Calculated properties

At the DFT-HSE06 level, Na₃IrF₆ (space group R-3) shows a calculated least direct gap of 4.80 eV. According to DFT-PBE, Ti₂Re (space group P-3m1) has a volume of 16 Å³ per atom.